When interstitial O next to interstitial O in monoclinic ZrO2 (P21/c) (charge +1, spin 1/2, about C1 symmetry, nucleus: O with 3 Zr at 2.07 to 2.15 Å and 1 O at 2.24 Å, 2.24 Å from the atom with the most spin) is calculated with DD-PBE0 on HSE06 geometries, the Fermi contact hyperfine coupling a_iso of ¹⁷O is -26.1 MHz, the uniaxial hyperfine constant b of the oxygen-17 nucleus (A∥ = a + 2b) is -26.6 MHz, the ¹⁷O CQ is -1.51 MHz and the Voronoi spin population of the atom is 0.157 electrons.
We ran DD-PBE0 on HSE06 geometries on an interstitial cobalt atom in monoclinic HfO₂ (P2₁/c) (charge +1, spin 1, about Ci symmetry, nucleus: O with 4 Hf at 2.17 to 2.27 Å, 2.61 Å from the atom with the most spin, mean of 2 alike) and found that its Fermi contact hyperfine coupling a_iso of ¹⁷O is -6.84 MHz, its uniaxial hyperfine constant b of the oxygen-17 nucleus (A∥ = a + 2b) is -1.83 MHz, its ¹⁷O CQ is 1.13 MHz and its Voronoi spin population of the atom is 0.016 electrons.
When a magnesium substitutional on gallium neighboring an interstitial hydrogen atom in monoclinic Ga₂O₃ (charge +1, spin 1/2, on the Ga site with 6 O at a mean 2.00 Å, about C1 symmetry, nucleus: O with 2 Ga at 1.92 to 2.11 Å and 1 Mg at 2.13 Å, with the most spin) is calculated with HSE06, the Fermi contact hyperfine coupling a_iso of ¹⁷O is -52.8 MHz, the uniaxial hyperfine constant b of the oxygen-17 nucleus (A∥ = a + 2b) is -129 MHz, the ¹⁷O CQ is -14.0 MHz, the asymmetry parameter η is 0.40, the Voronoi spin population of the atom is 0.877 electrons and the site-projected net spin of s character (PAW sphere) is 0.013 electrons.
When B on Si's site next to interstitial H in Si2N2O (Cmc21) (charge +1, spin 1/2, about C1 symmetry, nucleus: O with 2 Si at 1.61 to 1.64 Å, 2.77 Å from the atom with the most spin) is calculated with DD-PBE0 on HSE06 geometries, the Fermi contact hyperfine coupling a_iso of ¹⁷O is -3.61 MHz, the uniaxial hyperfine constant b of the oxygen-17 nucleus (A∥ = a + 2b) is -4.15 MHz, the ¹⁷O CQ is -5.60 MHz and the Voronoi spin population of the atom is 0.021 electrons.